First-principles data

Crystal & Space group & Case & Functional & Remark & Result & lab value \\
\hline
MnIr2Al3 & P4/mmm & - & WC & - & net spin moment 0.26 μ_B/atom & - \\
Pb2W2N5 & C2/m & - & PET-OMAD-S (machine-learned potential) & - & bulk modulus B 82 GPa & - \\
ZrMnIrGe & F-43m & - & r²SCAN & - & volumetric mass density 11.49 g cm⁻³; nearest-neighbor distance averaged over all atoms 2.682 Å; length of lattice vector a 6.194 Å; average nearest-neighbor distance at the 8-coordinate Zr site 2.682 Å & - \\
HfSn2PtS8 & C2/m & - & HSE & doubtful: it includes the strain energy of another functional's geometry & formation energy from the elements -0.70 eV/atom & - \\
VIrGe & P-42m & - & PET-OMat-S (machine-learned potential) & - & frequency of the lowest Γ-point optical mode (negative values denote imaginary frequencies) 95.41 cm-1 & - \\
LuPd4 & I4/m & - & HSE & - & C33 179.6 GPa; C44 55.16 GPa; Voigt-Reuss-Hill Poisson ratio ν_VRH 0.361; longitudinal acoustic velocity (polycrystalline average) 4.047 km s⁻¹; transverse sound velocity vt of the polycrystalline aggregate 1.886 km s⁻¹; Debye temperature from elastic constants 247.8 K & - \\
bismuth sulfide & P31c & (0001)-plane biaxial strain: +1.6%, cell clamped out of plane & GGA-PBEsol & - & directionally averaged hole effective mass (harmonic mean) 0.521 m₀; ΔE vs. the undeformed cell 2.367 meV per atom; avg. in-plane stress (+ = tension) 0.993 GPa & - \\
SrMg4Ge3 & P4/mmm & - & MACE-MPA-0 (machine-learned potential) & - & formation energy from the elements -0.39 eV/atom & - \\
copper(I) chloride & F-43m & in the CuBr lattice & GW (G₀W₀@PBE) & - & calculated direct band gap 1.049 eV & unstrained CuCl (F-43m): band gap 3.35 eV \\
WV4 & I4/m & (001)-plane biaxial strain: +2% & r²SCAN & - & relative change in the (001) interplanar spacing -1.917 % & - \\
HgZn3S2Te2 & R3m & - & MACE-MPA-0 (machine-learned potential) & - & mean atomic volume 26.5 Å³ per atom & - \\
LaCdPS & R-3m & - & r²SCAN & - & mean atomic volume 25.0 Å³ per atom & - \\
Al7P6Sb & Cm & under uniaxial strain of -0.75% in the [010] direction & BEEF-vdW & - & calculated band-gap energy 0.73 eV & - \\
PbCd4S3Se2 & R3m & - & r²SCAN & - & directionally averaged hole effective mass (harmonic mean) 0.443 m₀ & - \\
Ta4Ru3Co & I4/mmm & - & GGA-PBEsol & - & net spin moment 0.14 μ_B/atom & - \\
MgCu2F8 & I422 & - & HSE & - & calculated direct band gap 3.555 eV; median ħω of optical transitions 6.395 eV & - \\
MoSn3Se8 & P3m1 & - & MS2 & doubtful: it includes the strain energy of another functional's geometry & formation energy from the elements -0.33 eV/atom & - \\
lanthanum nickel borocarbide & I4/mmm & - & r²SCAN & - & formation energy from the elements -0.50 eV/atom & - \\
Zr3Rh2Ga4 & P-6 & - & vdW-DF3-opt1 & - & mean atomic volume 16.9 Å³ per atom & - \\
IrRh7 & Fm-3m & - & PET-MAD-S 1.6 (machine-learned potential) & - & mean atomic volume 13.8 Å³ per atom & - \\
BaAl2Hf2O8 & P-3 & on the lattice of BaAl2Ti2O8 & HSEsol & - & calculated band-gap energy 5.75 eV & - \\
KMnCl3 & Pm-3m & at 2 GPa & GGA-PBEsol & - & calculated band-gap energy 2.15 eV & - \\
RbKCuP & P21/m & - & r²SCAN & - & mean atomic volume 27.6 Å³ per atom & - \\
Ga2Al2NP3 & Cm & - & r²SCAN & - & mean atomic volume 17.5 Å³ per atom & - \\
KLi3Ta4O12 & Im-3 & - & GGA-PBEsol & doubtful & CBM effective mass 0.49 m₀ & - \\
Hf3VCo4 & P4/mmm & - & r²SCAN & - & calculated band-gap energy 0.00 eV & - \\
YNi4Cd & F-43m & -0.5% biaxial strain in the (001) plane & GGA-PBEsol & - & mean atomic volume 13.8 Å³ per atom & - \\
In2TeSe & P-6m2 & - & HSE06+D3 & - & mean atomic volume 33.1 Å³ per atom & - \\
VCoGe2 & P4/nmm & -0.5% biaxial strain in the (001) plane & r²SCAN & - & length of lattice vector a 3.612 Å; lattice parameter c 8.193 Å; volumetric mass density 7.927 g cm⁻³; nearest-neighbor distance averaged over all atoms 2.458 Å; shortest Co nearest-neighbour distance 2.318 Å; longest Co–X distance (X = first-shell neighbor) 2.798 Å & - \\
CoNiSi2 & Pmc21 & +1% biaxial strain in the (001) plane & PET-OMat-S (machine-learned potential) & - & ΔE vs. the undeformed cell 1.884 meV per atom; avg. in-plane stress (+ = tension) 2.443 GPa & - \\
D019 MoCo3 & - & - & TM & - & net spin moment 0.30 μ_B/atom & - \\
Pt4CoNiCu8 & P2/m & - & MACE-MPA-0 (machine-learned potential) & - & mean atomic volume 13.2 Å³ per atom & - \\